Simulation summary

Within r²SCAN+rVV10, the reaction O-H* + O-VOCl2* → (O)2VOCl* + HCl (later ligand exchange; following O-H* + VOCl3 → O-VOCl2* + HCl; the grafted V is bonded to one O of the surface) on a-SiO2 surface, OH coverage 4.1 nm⁻² (1.45 nm² cell) (remark: one patch of a glass that a learned potential made) is found to have a zero-point-energy correction to the energy barrier from the initial state of the path of -0.12 eV and a zero-point energy correction to the reaction energy to the separated products of -0.13 eV.

Within r²SCAN+rVV10, the etch step (*N)2SiF2 + HF(g) + H2O(g) → (*N)SiF3 + *NH + H2O(g) (HF breaking the Si-N back bond, with H2O as the proton's relay; once the site has reacted with 1 HF; the site also has a dative bond to *NH2) on β-Si3N4(0001) with surface densities of 6.0 NH2/nm² and 6.0 NH/nm² (1.50 nm² cell) is found to have a ZPE correction to Ea (from the adsorbed state) of 0.03 eV, a ZPE correction to ETS (referenced to separated reactants) of 0.19 eV and a ZPE correction to the reaction energy (separated reactants → separated products) of 0.15 eV.

The etch step (*Ge)2(*GeH)Ge• + PF5(g) → (*Ge)2(*GeH)GeF + PF4(g) (the dangling bond taking F from PF5) on H-terminated Ge(100)-(2×1) (one H per dimer atom) (1.28 nm² cell) was studied in r²SCAN+rVV10 (remark: a state is metallic, and so sensitive to the k-mesh; other bonds change too), where its barrier ZPE correction (referenced to the adsorbed initial state) equals -0.05 eV and its zero-point vibrational energy (ZPVE) contribution to the transition state energy relative to isolated reactants equals -0.08 eV.

Within r²SCAN+rVV10, the reaction O-H* + O-TiF3* → (O)2TiF2* + HF (later ligand exchange; following O-H* + TiF4 → O-TiF3* + HF; the grafted Ti is bonded to one O and one OH of the surface) on hydroxylated anatase TiO2(001) with 4.7 terminal OH/nm² (1.28 nm² cell) is found to have a zero-point energy difference between transition state and initial state of -0.12 eV and a zero-point energy correction to the reaction energy to the separated products of -0.11 eV.

Within r²SCAN+rVV10, the reaction SiH3(NiPr2) → SiH3* + NiPr2* (dissociative adsorption) on InP(110) clean surface (1.47 nm² cell) is found to have a zero-point vibrational contribution to the activation energy out of the adsorbed precursor state of -0.03 eV, a zero-point vibrational energy (ZPVE) correction to the TS energy, relative to the separated reactants of -0.02 eV, a zero-point energy correction to the adsorption energy before reaction of 0.02 eV and a zero-point vibrational energy (ZPVE) correction to the reaction energy of the product relative to the separated reactants of -0.04 eV.

Within r²SCAN+rVV10, the etch step F(g) → F (on the site's own Sn), with none of the surface's bonds parted (the first reaction of F• near the Sn-Si back bond of (*Si)2SnF2; once the site has reacted with 1 F2; Sn in place of the reacting Si atom) on Si(100)-(2×1), with one F on each dimer atom (1.18 nm² cell) (remark: its electronic state is in doubt; the etchant has already bound at the start; the saddle may be that of another motion) is found to have a zero-point energy (ZPE) contribution to the barrier height, relative to the path's starting point of -0.02 eV and a ZPE correction to ETS (referenced to separated reactants) of 0.03 eV.

Within r²SCAN+rVV10, the ligand transfer F* + SiHCl(CH3)2 → H* + SiFCl(CH3)2, which hands H to a top Zr atom (originally bonded to 6 F) on (100) face of β-ZrF4 (1.54 nm² cell) is found to have a ZPE correction to Ea (from the adsorbed state) of 0.01 eV, a ZPE correction to ETS (referenced to separated reactants) of 0.05 eV, a zero-point correction to the adsorption energy before reaction of 0.04 eV and a ZPE correction to the reaction energy (separated reactants → separated products) of -0.03 eV.

Within r²SCAN+rVV10, the etch step *Hf + *OH + HF(g) → *Hf-F + H2O(g) (HF turning OH into H2O) on aminated monoclinic HfO2(001), with 3.8 bridging NH2 and 3.8 bridging OH per nm² (1.06 nm² cell) (remark: the path doesn't form the gaseous product; the surface is metastable, as it has a lower form) is found to have a ZPE correction to Ea (from the adsorbed state) of -0.07 eV and a ZPE correction to ETS (referenced to separated reactants) of 0.02 eV.